[DFT-r2SCAN] a-InGaZnO4 cooled at a rate of 3 × 10¹² K/s, O atom (bonded to 1 In, 2 Ga and 1 Zn; 3.53 Å from the defect) at interstitial H (charge -1; as a hydroxyl; nearest metals Ga at 2.4 Å, Ga at 2.5 Å, Zn at 2.5 Å, Ga at 2.8 Å and In at 2.8 Å) (remark: such values missed their lab check; a learned potential made the glass; the structure isn't a minimum in HSE06; metals trap two of the electrons, and in HSE06 such forms are almost never as stable as charge +1; includes a lasting rearrangement of the glass): electric quadrupole coupling constant C_Q of the O-17 nucleus = -4.19 MHz, electric field gradient asymmetry parameter = 0.80
[B2GP-PLYP-D3(BJ)//ωB97X-D3(BJ)] gaseous S3, name: trisulfur (remark: spin-contaminated): IP_vert = 9.93 eV